{"formula": "a free-standing (112) film of 8 cation layers cut from tetragonal (P42/nmc) Hf0.5Zr0.5O2", "case": "indexed on a 3.6 × 3.6 × 5.2 Å cell, Hf and Zr in alternate planes, with 5 H2O taken up on each face per 37 Å² cell", "xc": "r²SCAN+rVV10", "remark": "not checked against measurements; the film left that phase as it relaxed, and what it became depends on the search", "effective coordination number (ECN) in cation layer 1 from the surface, top and bottom averaged": 6.8, "effective coordination number (ECN) in cation layer 2 from the surface, top and bottom averaged": 6.6, "effective coordination number (ECN) in cation layer 3 from the surface, top and bottom averaged": 6.8, "effective coordination number (ECN) in cation layer 4 from the surface, top and bottom averaged": 6.7}
{"formula": "substrate-free HfO2 film with a thickness of 2 cation layers, cut parallel to the (001) plane of the polar Pca21 crystal", "case": "polar c axis, 26 Å² surface cell with 2 H2O adsorbed per face and 1 H⁺ moved from the P+ face to the P− face", "xc": "r²SCAN+rVV10", "remark": "not checked against measurements", "effective co-ordination number of cation layer 1, counting inwards from the face with positive bound polarisation charge": 6.8, "effective co-ordination number of cation layer 2, counting inwards from the face with positive bound polarisation charge": 6.8}
{"formula": "substrate-free film of 6 cation layers cut parallel to (10-10) from a wurtzite-type AlN crystal (P63mc)", "case": "(2×1) cell, 4 H2O(ads)/31 Å² on each side", "xc": "r²SCAN+rVV10", "remark": "not checked against measurements", "effective coordination number (ECN) in cation layer 1 from the surface, top and bottom averaged": 3.9, "effective coordination number (ECN) in cation layer 2 from the surface, top and bottom averaged": 4.0, "effective coordination number (ECN) in cation layer 3 from the surface, top and bottom averaged": 4.0}
{"formula": "a free-standing (11-20) film of 10 cation layers cut from wurtzite (P63mc) ZnO", "case": "with 1 × (O replaced by NH) on each face per 29 Å² cell", "xc": "r²SCAN+rVV10", "remark": "not checked against measurements", "effective coordination number (ECN) in cation layer 1 from the surface, top and bottom averaged": 2.9, "effective coordination number (ECN) in cation layer 2 from the surface, top and bottom averaged": 4.0, "effective coordination number (ECN) in cation layer 3 from the surface, top and bottom averaged": 4.0, "effective coordination number (ECN) in cation layer 4 from the surface, top and bottom averaged": 4.0, "effective coordination number (ECN) in cation layer 5 from the surface, top and bottom averaged": 4.0}
{"formula": "a free-standing (100) film of 6 cation layers cut from antipolar orthorhombic (Pbca) ZrO2", "case": "indexed on a 10.1 × 5.3 × 5.1 Å cell, 2×1 cell, bare", "xc": "r²SCAN+rVV10", "remark": "not checked against measurements", "effective coordination number (ECN) in cation layer 1 from the surface, top and bottom averaged": 5.1, "effective coordination number (ECN) in cation layer 2 from the surface, top and bottom averaged": 6.5, "effective coordination number (ECN) in cation layer 3 from the surface, top and bottom averaged": 6.8}
{"formula": "substrate-free film of 6 cation layers cut parallel to (10-10) from a wurtzite-type GaN crystal (P63mc)", "case": "relaxed in-plane lattice parameters, as-cut surface areas, clean surfaces", "xc": "r²SCAN+rVV10", "remark": "not checked against measurements", "effective coordination number (ECN) in cation layer 1 from the surface, top and bottom averaged": 3.4, "effective coordination number (ECN) in cation layer 2 from the surface, top and bottom averaged": 4.0, "effective coordination number (ECN) in cation layer 3 from the surface, top and bottom averaged": 4.0}
{"formula": "free-standing TiO2(110) thin film (rutile, P42/mnm, 3 cation layers)", "case": "before adsorption", "xc": "r²SCAN+rVV10", "remark": "not checked against measurements", "effective coordination number (ECN) in cation layer 1 from the surface, top and bottom averaged": 5.1, "effective coordination number (ECN) in cation layer 2 from the surface, top and bottom averaged": 5.8}